Calculated properties

| compound | symmetry | case | method | remark | result |
|---|---|---|---|---|---|
| ScAsSe | Pnma | (001) surface, 13.6 Å film | HISS | - | calculated band gap 0.79 eV |
| phenacite-type Ge3N4 | - | zinc-for-germanium substitution (Zn_{Ge}), substituted fraction x = 1/18 | vdW-DF-cx | doubtful: the moment doesn't fit the electron count, so bands are partly filled on this k-mesh | net spin magnetisation per cell 1.654 Bohr magnetons; maximum local spin moment 0.526 Bohr magnetons |
| InRh2Y2 | Immm | (010) surface plane, 8.7 Å thick layer | vdW-DF3-opt1 | - | WF 3.94 eV |
| Ga8PGeAs5Sb | P1 | dopants on mutually distant sites | r2SCAN+SOC | doubtful: it includes the strain energy of another functional's geometry | energy change ΔE on forming the pair from isolated defects -0.168 eV |
| Ti4Mo | P-1 | - | r2SCAN+SOC | - | D(E) averaged from about 0.4 eV below to about 0.4 eV above EF 1.292 states/eV per atom |
| TiNb3C2Ge2 | P3m1 | neutral titanium self-interstitial (Ti_{i}), cell size N_atoms = 32 | PBEsol | - | D(E) averaged from about 0.4 eV below to about 0.4 eV above EF 0.452 states/eV per atom |
| ScSb | P63/mmc | (11-20) surface, 8.2 Å film | WC | doubtful: it includes the strain energy of another functional's geometry | specific surface energy 1.11 J/m² |
| WV3 | P4/mmm | neutral missing tungsten atom (Va_{W}), cell size N_atoms = 32 | r2SCAN+SOC | - | D(E) averaged from about 0.4 eV below to about 0.4 eV above EF 1.285 states/eV per atom |
| Al4InN2P3 | R3m | (11-20) surface plane, 5.5 Å thick layer | HSE06 | - | calculated lowest direct band-gap energy E_dir 1.513 eV |
| ordered AlP0.4Sb0.6 | Imm2 | neutral antimony-on-aluminum antisite (Sb_{Al}) (next to 1 P and 3 Sb), 30-atom supercell, referenced to the pure elements | SevenNet-0 (machine-learned potential) | - | defect formation enthalpy ΔHf 1.14 eV |
| Zn3CaGe2 | C2/m | (110) surface plane, 7.8 Å thick layer | r²SCAN | - | calculated band gap 0.00 eV |
| TiZrHf2Ge4O16 | Pmm2 | - | HSE06 | - | theoretical density 6.768 g/cm3; mean nearest-neighbor separation 1.902 Å; lattice parameter along the a axis 6.469 Å; lattice constant b 6.512 Å; unit cell dimension c 6.072 Å; average distance from Ti to its 6 nearest neighbors 1.975 Å |
| Sc2MgGeO6 | R3 | antimony-for-germanium substitution (Sb_{Ge}), Sb doping level: 25% | AM05 | - | net spin magnetisation per cell 0.999 Bohr magnetons; maximum local spin moment 0.264 Bohr magnetons |
| SnInSb | P63mc | (11-20) surface plane, 8.5 Å thick layer | PBEsol | - | mean nearest-neighbor separation 2.953 Å; distance between the top and bottom atomic planes of the slab 6.678 Å; shortest interatomic distance d_min 2.898 Å |
| pyroxene-type FeGeO3 | - | (001) surface plane, 10.0 Å thick layer | vdW-DF | - | electron affinity χ 4.57 eV |
| AlCu6 | R-3m | (10-11) surface plane, 11.2 Å thick layer | WC | - | D(E) averaged from about 0.2 eV below to about 0.2 eV above EF 0.328 states/eV per atom |
| IrRuTaSc | F-43m | hafnium-for-tantalum substitution (Hf_{Ta}), substituted fraction x = 1/8 | r²SCAN | - | lattice parameter along the a axis 6.370 Å; average distance from the dopant site to its 8 nearest neighbors 2.796 Å; volume change per atom 0.534 % |
| Al3Pd2IrY3 | P-62m | (10-10) surface plane, 6.0 Å thick layer | r2SCAN+SOC | - | D(E) averaged from about 0.2 eV below to about 0.2 eV above EF 0.531 states/eV per atom |
| IrFeHf2 | P4/mmm | chromium-for-iron substitution (Cr_{Fe}), substituted fraction x = 1/8 | r²SCAN | - | lattice parameter along the a axis 4.539 Å; unit cell dimension c 3.240 Å; average distance from the dopant site to its 8 nearest neighbors 2.785 Å; volume change per atom -0.023 % |
| Y2P2TeSe | P-1 | - | PET-MAD-S 1.6 (machine-learned potential) | - | bulk modulus B0 67 GPa |
| PdFeTi2Sb2 | I-42d | - | BEEF-vdW | doubtful: it includes the strain energy of another functional's geometry | ΔEf -0.49 eV per atom |
| RuO2 | P42/mnm | - | PBEsol+DMFT | - | largest paramagnetic-state d-shell local moment at long times 0.668 Bohr magnetons; largest unscreened (instantaneous) d-shell local moment 1.668 Bohr magnetons; quasiparticle mass enhancement 1.686 |
| T′-phase CuLa2O4 | - | lead-for-copper substitution (Pb_{Cu}), substituted fraction x = 1/5 | r²SCAN | - | D(E) averaged from about 0.4 eV below to about 0.4 eV above EF 0.103 states/eV per atom |
| Ir2Ti2Y | I4/mmm | (100) surface plane, 6.3 Å thick layer | r2SCAN+SOC | - | D(E) averaged from about 0.2 eV below to about 0.2 eV above EF 0.997 states/eV per atom |